Computed values

1. monoclinic Ti2Fe3Pt4 in C2/m, (001) slab, 23.0 Å film: PBEsol computed VBM–CBM gap 0.00 eV
2. hexagonal Fe3Al in P6_3/mmc, (10-11) slab, 9.0 Å film: MGGAC N(E) within ~0.2 eV of E_F 0.499 states/eV per atom, spin polarization near E_F -28.19 %, max. atomic spin moment m_s 3.003 μ_B
3. ZrRhAs in P-62m, (10-10) surface, 11.5 Å film: PET-OMat-S (machine-learned potential) E_surf 1.70 J/m^2
4. trigonal In6NP4As in P3m1, neutral antisite indium on the phosphorus sublattice (site 4 of 4), 36-atom cell: WC computed E_LUMO − E_HOMO 0.000 eV
5. tetragonal ZrGeO4 in P4/nbm: LDA (remark: doubtful: it includes the strain energy of another functional's geometry) enthalpy of formation -2.93 eV per atom
6. cubic NiCuAl2 in Fm-3m, (110) slab, 8.2 Å film: PET-OMat-S (machine-learned potential) E_surf 1.24 J/m^2
7. rhombohedral Pb4S2SeTe in R-3m, (10-10) slab, 6.2 Å film: AM05 ionization potential 4.47 eV
8. cubic TiCu2Al in Fm-3m, antimony-for-copper substitution, 1 in 16: r2SCAN a-axis lattice constant 6.050 Å, mean dopant–neighbour distance over the 8 closest atoms 2.760 Å, change in average atomic volume 3.354 %